Computed values

DFT-PBEsol run on rhombohedral Ca₂RuGa₃ [R3̄m] finished: density ρ = 5.843 g/cc, average nearest-neighbor distance = 2.798 Å, unit-cell parameter a = 5.470 Å, c lattice constant = 12.85 Å, average Ca-site bond length (16 nearest neighbors) = 3.199 Å